DFT results

Compound & Space group & Case & Functional & Remark & Surface energy σ [J m⁻²] \\
\hline
tetragonal AlMn$_{2}$ & I4/mmm & (1 0 1) face, 10.5 Å thick layer & PET-OMat-S (machine-learned potential) & - & 2.61 \\
HfPt2Cu & I4/mmm & (100) surface, 7.9 Å film & DFT-HSE06 & doubtful: it includes the strain energy of another functional's geometry & 2.37 \\
orthorhombic CuHoS$_{2}$ & Pnma & (1 0 0) face, 6.7 Å thick layer & DFT-PBEsol & not the ground state & 0.56 \\
monoclinic Nb$_{2}$Ti$_{5}$ & C2/c & (0 0 1) face, 8.0 Å thick layer & DFT-HSE06 & doubtful: it includes the strain energy of another functional's geometry & 2.28 \\
η-Sn$_{4}$Au & Ccce & (0 1 0) face, 17.6 Å thick layer & PET-OMAD-S (machine-learned potential) & - & 0.41 \\
CrMoAs2 & Pmc21 & (010) surface, 18.7 Å film & DFT-HSE06 & doubtful: it includes the strain energy of another functional's geometry & 2.40 \\
Ba3Cu2Si4 & C2/m & (110) surface, 7.7 Å film & DFT (LDA) & - & 1.01 \\
monoclinic W$_{2}$Sc$_{2}$C$_{3}$ & C2/m & (0 0 1) face, 10.3 Å thick layer & DFT-HSE06 & doubtful: it includes the strain energy of another functional's geometry & 2.42 \\
Hf4GeC2Bi & P-6m2 & (11-20) surface, 5.0 Å film & DFT-r2SCAN & - & 1.91 \\
Pt4AgZn5 & P4/mmm & (101) surface, 8.4 Å film & DFT (LDA) & doubtful: it includes the strain energy of another functional's geometry & 2.39 \\
Y2NiF8 & C2/m & (110) surface, 5.5 Å film & SOGGA & doubtful: it includes the strain energy of another functional's geometry & 1.02 \\
monoclinic Sn$_{4}$Ag$_{3}$ & C2/m & (0 0 1) face, 5.5 Å thick layer & HSE12s & doubtful: it includes the strain energy of another functional's geometry & 0.57 \\
La2Cu6P3 & P-62m & (10-10) surface, 18.5 Å film & DFT-PBEsol & - & 1.03 \\
La2Ta2O5Se2 & I4/mmm & (101) surface, 12.0 Å film & MACE-MPA-0 (machine-learned potential) & - & 0.71 \\
orthorhombic V$_{3}$AsN & Cmcm & (1 1 0) face, 8.8 Å thick layer & DFT-r2SCAN & - & 1.91 \\
orthorhombic CdMgTe$_{2}$ & Pmn2$_{1}$ & (1 0 0) face, 11.4 Å thick layer & MS2 & doubtful: it includes the strain energy of another functional's geometry & 0.29 \\